Simulation summary

According to r2SCAN molecular dynamics, the recoil ejection of SiO from the surface of H-capped Si0.5Ge0.5(100)-(2×1) surface (one H per dimer atom) to which 13.1 O per nm² have been added (kick along the outward normal to the group SiO as a whole with ligands that it shared with its neighbours, which has 3 Si-O and 1 O-Si bonds to the surface and whose Si lies 4.83 Å below the highest atom, 1.22 nm² cell at 0 K, one trajectory after a recoil of 22.4 eV) has a rise of the SiO (at 5.53 fs) of 0.53 Å, a rise of the SiO (at 11.58 fs) of 1.04 Å, a rise of the SiO (at 18.76 fs) of 1.52 Å, a rise of the SiO (at 28.63 fs) of 2.08 Å, a rise of the SiO (at 38.99 fs) of 2.56 Å and a rise of the SiO (at 50.54 fs) of 3.02 Å.